DFT results

Compound  Space group  Case  Theory  Cubic forces at classical thermal displacements percent of harmonic  Four phonon percent of heat carrying phonons scattering  Tunnelling percent of conductivity
YCuS2  P2_12_12_1, orthorhombic  temperature: 300 K  r²SCAN  21  12  26
AlVO4  C2/m  at 300 K  r²SCAN  12  5  4
Zn2Al2S5  P2_1, monoclinic  temperature: 600 K  r²SCAN  25  13  5
CuMg2GaS4  I-42m  at 300 K  r²SCAN  20  13  3
Ca3PI3  I4_132, cubic  temperature: 600 K  r2SCAN+rVV10  29  12  27
HfV2O6  C2/m, monoclinic  temperature: 300 K  r2SCAN+U  15  8  5
BaSrNiWO6  F-43m, cubic  temperature: 300 K  r2SCAN+U  15  36  18
iron(III) bromide (FeBr3)  R-3, rhombohedral  temperature: 600 K  r2SCAN+U+rVV10  27  17  15
BaEr2Se4  Pnma, orthorhombic  temperature: 600 K  r2SCAN+rVV10  26  9  15
BaCuTe2O7  Ama2  at 300 K  r²SCAN  15  8  8
AuAsS  Pca21  at 600 K  r2SCAN+rVV10  23  19  1
MoO2-type technetium dioxide  -  temperature: 300 K  r²SCAN  13  2  1
Ag4Ni3Sb2O10  C2/m, monoclinic  temperature: 300 K  r2SCAN+U  16  16  3
cobalt metaphosphate (CoP2O6)  C2/c, monoclinic  temperature: 300 K  r2SCAN+U  13  15  7
CoCr(BO3)2  R-3  at 300 K  r2SCAN+U  12  2  1
AgSbS  Pnma, orthorhombic  temperature: 300 K  r2SCAN+rVV10  24  41  23